First-principles data

bare (101)-oriented anatase TiO$_2$ substrate, ordered monolayer of the thiol C8H18S (R-SH → RS* + H*, R = octyl, H* on a surface anion), 3.45 molecules/nm², 2 per cell by rev-vdW-DF2 (remark: this kind of calculation missed its lab check; protons moved, so the layer isn't quite the equation's product) → monolayer thickness (top atom of the uncoated surface to top atom of the molecules, excluding H) 8.1 Å
amorphous InGaZnO4 (cooled at 270 K/ps), O atom (bonded to 1 In, 1 Ga and 1 Zn at 1.82 to 2.11 Å), defect-free, quenched sample 7 by r²SCAN with semicore states (remark: such values missed their lab check; a learned potential made the glass) → C_Q(¹⁷O) 3.95 MHz
(100) slab in vacuum with 8 cation layers cleaved from bulk rock-salt MgO (space group Fm-3m), (2×2) cell, 2 H$_2$O(ads)/35 Å² on each side by PBEsol on r²SCAN+rVV10 geometries (remark: the same calculation in r2SCAN+rVV10 missed its lab check) → surface energy γ (mean of both faces, relative to the crystal and free H2O at 0 K) 0.3 J m-2, E$_{ads}$ per H$_2$O on the clean slab (negative if exothermic) -0.712 eV
Ti(NMe2)4 adsorbed on Si0.5Ge0.5(100)-(2×1), with one H on each dimer atom, coverage 0.82 × 10¹⁴ cm⁻², molecular state by HSE06-D3//r²SCAN+rVV10 (remark: not checked against measurements; one random arrangement of the alloy) → E$_{ad}$ (negative values indicate attraction to the surface) -0.79 eV
bare hexagonal La2O3(0001), Cl atom (bonded to 3 La of the surface) of the adsorbed product of the step HfCl4 → HfCl3* + Cl*, coverage 0.83 per nm² by r²SCAN ΔSCF on r²SCAN+rVV10 geometries (remark: not checked against measurements; the product may have lower forms; a little less sure, as it converged slowly) → Cl 2p3/2 core-level shift with respect to Hf-bound Cl in gaseous HfCl$_4$ -3.69 eV, Cl 2p3/2 core-level shift minus its initial-state part, relative to Cl bonded to Hf in gas-phase HfCl$_4$ -1.25 eV
methylated amorphous SiO2 (a model of SiOCH), with 2.8 Si-CH3 and 1.4 OH per nm², carrying the product of O-H* + RuCp2 → O-Ru(C5H5)* + CpH, H2 adsorbed, in-plane cell area 1.45 nm² by transition-state theory on rev-vdW-DF2//r²SCAN+rVV10 (remark: not checked against measurements; one patch of a glass that a learned potential made; the slab may have a lower form) → Arrhenius E$_a$ for molecular desorption at 250 °C 0.29 eV, log10 of the first-order rate constant for molecular desorption in s⁻¹ at 150 °C 11.8, log10 of the first-order rate constant for molecular desorption in s⁻¹ at 250 °C 12.5, log10 of the first-order rate constant for molecular desorption in s⁻¹ at 350 °C 12.9
IrF* dissociation to Ir* and F* on Ir(111) at a preadsorbed O coverage of 7.8 nm⁻², slab cell with a surface area of 1.03 nm² by harmonic transition-state theory on r²SCAN+rVV10//rev-vdW-DF2 (remark: the same calculation in rev-vdW-DF2 missed its lab check on clean surfaces' barriers; the barrier may be too high, as the path starts above the reactants' lowest state) → base-10 logarithm of the forward reaction rate constant in s⁻¹ at 200 °C 1.7, base-10 logarithm of the forward reaction rate constant in s⁻¹ at 300 °C 3.6, base-10 logarithm of the forward reaction rate constant in s⁻¹ at 400 °C 4.9, log₁₀(k_−1/s⁻¹), reverse step, per site with θ = 1 for each reacting adsorbate, T = 300 °C 6.3
bare (0001) face of ruthenium, reaction Mo(NtBu)2(NMe2)2 → C12H29MoN4* + H* (by C-H scission; Mo(NtBu)2(NMe2)2 = bis(tert-butylimido)bis(dimethylamido)molybdenum), in-plane cell area 1.57 nm² by RPBE//r²SCAN+rVV10 (remark: r2SCAN+rVV10 missed its lab check on barriers) → E$_{TS}$ − E$_{IS}$, with the adsorbed state as initial state (IS) 0.51 eV, apparent activation energy relative to the separated reactants 1.07 eV
free-standing (100) slab of nonpolar orthorhombic (Pbcn) Hf$_{0.5}$Zr$_{0.5}$O$_2$ with 6 cation layers, indices based on a 4.9 × 5.7 × 5.2 Å unit cell, layered Hf/Zr ordering, 1 adsorbed H$_2$O per face, 30 Å² surface cell by r²SCAN on r²SCAN+rVV10 geometries (remark: not checked against measurements; sensitive to the arrangement of H) → absolute vacuum-level difference between the two surfaces 0.02 eV
Cu$_2$O(100) with a bridging OH density of 5.6 nm⁻², as a model of the native oxide on Cu, reaction O-H* + AlMe2(OiPr) → O-AlMe2* + iPrOH (AlMe2(OiPr) = isopropoxodimethylaluminium), in-plane cell area 1.43 nm² by optB88-vdW//r²SCAN+rVV10 (remark: r2SCAN+rVV10 missed its lab check on barriers) → apparent activation energy relative to the separated reactants -1.20 eV
amorphous In-Ga-Zn oxide (In:Ga:Zn = 1:1:2), In atom (with a share of the trapped electrons; neighbours O at 2.17, 2.19, 2.23 and 2.28 Å; nearest metal Zn at 2.66 Å; 1.89 Å from the defect) at an O vacancy (charge 0; the missing O was bonded to 1 In, 1 Ga and 2 Zn; nearest metals Zn at 1.6 Å, In at 1.9 Å, Zn at 2.3 Å, Ga at 2.5 Å and Zn at 3.2 Å) by HSE06 ΔSCF on r²SCAN geometries (remark: not checked against measurements; a learned potential made the glass; it may ionize in a larger cell; includes a lasting rearrangement of the glass) → core-electron binding energy shift ΔCEBE of In 3d from the In mean in the defect-free film -0.69 eV
bulk ScF$_3$ crystal [Pm-3m], etch reaction ScF3(s) + 2 PMe3(g) → ScF3(PMe3)2(g) by rev-vdW-DF2//r²SCAN+rVV10 (remark: only r2SCAN+rVV10 has a lab check's verdict) → ΔE$_{rxn}$ per atom removed (overall reaction) 1.25 eV